tetragonal GaCuNi2 in I4/mmm, tetragonal was studied in HSE06, where its theoretical Eg equals 0.0 eV.
Within PET-OMat-S (machine-learned potential), monoclinic AlB3SbAs3 in Pm, monoclinic is found to have a volume per atom of 17 Å³/atom.